DFT results

According to r2SCAN+rVV10, triclinic C18H18Cu3N18Na2O6 (#2) has an elastic stiffness C44 of 9.1 GPa, an elastic stiffness C55 of 7.8 GPa, an elastic stiffness C66 of 13.5 GPa, an elastic stiffness C14 of 3.6 GPa, an elastic stiffness C15 of 1.7 GPa and an elastic stiffness C16 of -4.7 GPa.
According to r2SCAN, tetragonal PdPtGa4 (#123) has a ħω_p (intraband, unscreened) of 8.35 eV, a lowest bare plasma energy over all polarisations of 8.28 eV, an energy of the lowest plasmon mode of 14.73 eV, a plasmonic figure of merit −ε′/ε″ at 633 nm of 2.1, a solar absorptance at zero transmittance of 22 % and a visible transmittance T_vis at a film thickness of 10 nm of 47 %.